Calculated properties

Within HSE06, Pt2Si (diplatinum silicide) in I4/mmm (uniaxial strain ∥ [001]: -2%) is found to have a lowest zone-center optical phonon frequency (negative if imaginary) of 152.7 cm^-1.

Within r²SCAN, Mg2Mn5STe6 in R3m (lattice parameters set to Mg2Zn5STe6 values) is found to have a lowest zone-center optical phonon frequency (negative if imaginary) of 14.64 cm^-1.